- O vacancy occupied by a single H atom in amorphous In-Al-Zn-O (In:Al:Zn = 3:1:2), E$_{F}$ = E$_{C}$, 12 sampled sites capable of trapping electrons: HSE06 (remark: a learned potential made the glass; not checked against measurements) share of sites whose stable charge is +1 100 %
- an O vacancy holding one H in amorphous In-W oxide (In:W = 5:1), 11 sampled sites that can trap electrons, Fermi level at the conduction band minimum: HSE06 (relaxed in HSE06) (remark: a learned potential made the glass; not checked against measurements; single trapped electrons weren't searched, and may be lower in hybrids) share of sites whose stable charge is +1 100 %
- interstitial H in amorphous In2O3 (in cells of 150 atoms), E$_{F}$ = E$_{C}$, 18 sampled sites capable of trapping electrons: DD-PBE0 (remark: a learned potential made the glass; not checked against measurements) share of sites whose stable charge is +1 100 %